First-principles data

short-circuited TiN(111)/Hf0.5Zr0.5O2(001)/TiN(111) capacitor with a polar Pca2_1 film and Ti-terminated electrodes, 8 cation planes thick, ordered alloy, rock-salt TiN strained to fit the film, abrupt single-domain model, polarization counted from cubic fluorite, polarized from bottom to top, with one added O atom between cation planes 7 and 8 from the bottom, one per 79 Å², neutral cell, planes counted from the interface that the polarization points away from by r²SCAN+rVV10 (remark: not checked against measurements; the added atom left the layer that it was put in; the film became distorted at an interface) -> electronic density of states D(EF) in cation layer 7 0.058 per eV per cation, electronic density of states D(EF) in cation layer 8 0.33 per eV per cation
short-circuited TiN(001)/KNbO3(001)/TiN(001) heterostructure with KNbO3 in the tetragonal P4mm phase, 17 cation planes thick, ending in KO, rock-salt TiN strained to fit the film, started as one domain, polarity named as it started, planes counted from the interface that the polarization points away from by r²SCAN+rVV10 (remark: not checked against measurements; the electrode is strained by up to 6.0%; the film split into two opposed domains, so its polarization and field are only means) -> electronic density of states D(EF) in cation layer 7 0.0077 per eV per cation, electronic density of states D(EF) in cation layer 8 0.74 per eV per cation, electronic density of states D(EF) in cation layer 9 0.012 per eV per cation, electronic density of states D(EF) in cation layer 10 1.0 per eV per cation, electronic density of states D(EF) in cation layer 11 0.012 per eV per cation, electronic density of states D(EF) in cation layer 12 0.81 per eV per cation
a shorted capacitor of wurtzite AlN (0001) between WSi2(110) electrodes, 8 cation planes thick, tetragonal WSi2 strained to fit the film, abrupt single-domain model, polarized from bottom to top, with one N moved from the film's outermost layer into the electrode at the top interface, one per 75 Å², neutral cell, planes counted from the interface that the polarization points away from by r²SCAN+rVV10 (remark: not checked against measurements; an electrode reconstructed) -> electronic density of states D(EF) in cation layer 7 0.0047 per eV per cation, electronic density of states D(EF) in cation layer 8 0.015 per eV per cation